* TiMo2GaC2 (#194), neutral Ga_C center, 48-atom host supercell, chemical potentials taken from the elemental phases: r2SCAN-L (remark: doubtful: it includes the strain energy of another functional's geometry) E_form 4.5 eV
* Ti6RuAlC4 (#187), neutral V_C center (site 2 of 2), 48-atom host supercell, chemical potentials taken from the elemental phases: HSE06 hybrid DFT (remark: doubtful: it includes the strain energy of another functional's geometry) E_form 1.9 eV
* SrMgPt2Sn (I-4m2), neutral Mg-on-Pt antisite, 25-atom cell, from the pure elements: HSE06 hybrid DFT (remark: doubtful: it includes the strain energy of another functional's geometry) E_form 1.9 eV
* Ge3Si (R3m), neutral Ge vacancy (site 4 of 6), 72-atom cell, Ge-rich: r2SCAN meta-GGA (remark: doubtful) E_form 2.6 eV